Computed values

Sn₂AgTe₃ in Immm, no. 71 (uniaxially strained by +3% along [010], zero transverse strain) was studied in HSE03, where its DOS within ~0.2 eV of E_F equals 0.380 states/eV per atom, its strain energy per atom equals 7.066 meV per atom and its σ (uniaxial, tension positive) equals 2.476 GPa.
InCd₂N in R3̄m, no. 166 was studied in DFT-LDA, where its DOS within ~0.2 eV of E_F equals 0.397 states/eV per atom and its average v_F equals 5.116 10⁵ m/s.
MgAs₂ in P2₁/m, no. 11 was studied in AM05, where its DOS within ~0.2 eV of E_F equals 0.304 states/eV per atom.
Within DFT (PBEsol), CrVMoTiC₂ in P4mm, no. 99 is found to have a DOS within ~0.2 eV of E_F of 0.463 states/eV per atom, a G_VRH of 162.3 GPa, a Young's modulus (Voigt–Reuss–Hill average) of 404.6 GPa, an elastic stiffness constant C11 of 483.4 GPa, an elastic stiffness constant C12 of 203.3 GPa and an elastic stiffness constant C13 of 133.6 GPa.
Within SCAN, Pd₂LaBaAs₂ in P3̄m1, no. 164 is found to have a DOS within ~0.2 eV of E_F of 0.255 states/eV per atom.
Ga₅IrTi in P4/mmm, no. 123 was studied in DFT-LDA, where its DOS within ~0.2 eV of E_F equals 0.468 states/eV per atom.
Within r2SCAN meta-GGA, rhombohedral V₂O₃ (-3% (101̄0) biaxial strain) is found to have a DOS within ~0.2 eV of E_F of 0.365 states/eV per atom, a spin polarization near the Fermi level of 100 % and a maximum local spin moment of 1.628 μ_B. When unstrained V2O3 (R-3c) is measured, the ordered moment is 1.2 μB (for V).
Within r2SCAN meta-GGA, B2 GaCo in Pm3̄m, no. 221 is found to have a DOS within ~0.2 eV of E_F of 0.628 states/eV per atom, an average v_F of 2.626 10⁵ m/s, a ħω_p (directional average) of 4.080 eV and a direction-averaged ρλ of 15.70 10⁻¹⁶ Ω m².
Ge2S3Te in P3m1 was studied in OFR2, where its DOS within ~0.2 eV of E_F equals 0.368 states/eV per atom.
Within LDA (VWN), AuPtY₂ in Amm2, no. 38 is found to have a DOS within ~0.2 eV of E_F of 0.639 states/eV per atom and an average v_F of 4.393 10⁵ m/s.
Ag₂ZnPt in P4mm, no. 99 (lattice parameters set to PtAuAg₂ values) was studied in PBEsol+SOC, where its DOS within ~0.2 eV of E_F equals 0.301 states/eV per atom and its average v_F equals 9.535 10⁵ m/s.
Within DFT (PBEsol), PtRh₂W₃ in P4/mmm, no. 123 is found to have a DOS within ~0.2 eV of E_F of 0.506 states/eV per atom, a G_VRH of 177.1 GPa, a Young's modulus (Voigt–Reuss–Hill average) of 449.5 GPa, an elastic stiffness constant C11 of 674.7 GPa, an elastic stiffness constant C12 of 92.79 GPa and an elastic stiffness constant C13 of 211.1 GPa.
SnPt₂ in I4/mmm, no. 139 was studied in HSE12, where its DOS within ~0.2 eV of E_F equals 0.271 states/eV per atom and its average v_F equals 13.06 10⁵ m/s.
Within HSE06 hybrid DFT, TaWTiC3 in R3 is found to have a DOS within ~0.2 eV of E_F of 0.670 states/eV per atom.
Within r2SCAN meta-GGA, Co₂LaSrN₂ in P4̄m2, no. 115 (lattice parameters set to SrLaRh₂N₂ values) is found to have a DOS within ~0.2 eV of E_F of 0.364 states/eV per atom, a spin polarization near the Fermi level of -94.41 % and a maximum local spin moment of 1.752 μ_B.
Y3ScPt4 in P4/mmm was studied in DFT-LDA (remark: doubtful), where its DOS within ~0.2 eV of E_F equals 0.519 states/eV per atom.
Within rev-vdW-DF2, Pd₃Pt₄Si in I4/mmm, no. 139 (sheared by +1.12% between the [110] and [001] axes) is found to have a DOS within ~0.2 eV of E_F of 1.015 states/eV per atom.
Within r2SCAN meta-GGA, CuO in P42/mmc is found to have a DOS within ~0.2 eV of E_F of 0.555 states/eV per atom, an average v_F of 2.946 10⁵ m/s, a ħω_p (directional average) of 3.669 eV, an intraband plasma energy for polarisation parallel to the basal plane of 3.048 eV, a bare c-axis plasma frequency ω_p,c of 4.670 eV and a direction-averaged ρλ of 12.09 10⁻¹⁶ Ω m².
Within DFT (PBEsol), GaTaHf in P4/nmm, no. 129 is found to have a DOS within ~0.2 eV of E_F of 0.740 states/eV per atom, a ħω_p (directional average) of 4.736 eV, an intraband plasma energy for polarisation parallel to the basal plane of 5.251 eV, a bare c-axis plasma frequency ω_p,c of 3.486 eV, a direction-averaged ρλ of 11.02 10⁻¹⁶ Ω m² and a basal-plane resistivity scaling figure of merit (ρ_0λ) of 9.113 10⁻¹⁶ Ω m².
Within optB88-vdW, PtW in Pmma, no. 51 is found to have a DOS within ~0.2 eV of E_F of 0.677 states/eV per atom and an average v_F of 3.918 10⁵ m/s.
Within TASK, SrGa4 in I4/mmm is found to have a DOS within ~0.2 eV of E_F of 0.166 states/eV per atom.
Within M11-L, Al₂ZnAgY in I4mm, no. 107 (lattice parameters set to YCuZnAl₂ values) is found to have a DOS within ~0.2 eV of E_F of 0.357 states/eV per atom.
Within DFT-LDA, Zr₃B₄ in Immm, no. 71 is found to have a DOS within ~0.2 eV of E_F of 0.477 states/eV per atom.
CrV₃ in Fm3̄m, no. 225 was studied in DFT (PBEsol), where its DOS within ~0.2 eV of E_F equals 1.405 states/eV per atom and its average v_F equals 4.013 10⁵ m/s.